Within HSE, Nb2MoSi2 (P4/mbm) (remark: without LO-TO splitting) is found to have an ω_max(Γ) of 478 cm⁻¹.

Ca2MgCu2 (Immm) was studied in r²SCAN (remark: without LO-TO splitting), where its ω_max(Γ) equals 216 cm⁻¹.

Within SevenNet-0 (machine-learned potential), Hg2GePbP4 (I-4) (remark: without LO-TO splitting) is found to have an ω_max(Γ) of 297 cm⁻¹.

Within PET-OMat-S (machine-learned potential), Mn7Al2 (P-3m1) (remark: without LO-TO splitting) is found to have an ω_max(Γ) of 392 cm⁻¹.

Within GGA-PBEsol, Rb2KAu3Bi2 (R-3m) (remark: without LO-TO splitting) is found to have an ω_max(Γ) of 159 cm⁻¹.

Within CHGNet 0.3.0 (machine-learned potential), Pb2La2ZnW2O12 (R-3) (remark: without LO-TO splitting) is found to have an ω_max(Γ) of 724 cm⁻¹.

TiIrGa5 (P4/mmm) was studied in PET-OMat-S (machine-learned potential) (remark: without LO-TO splitting), where its ω_max(Γ) equals 240 cm⁻¹.

Within SevenNet-0 (machine-learned potential), TiSn2TaO6 (Fm-3m) (remark: without LO-TO splitting) is found to have an ω_max(Γ) of 814 cm⁻¹.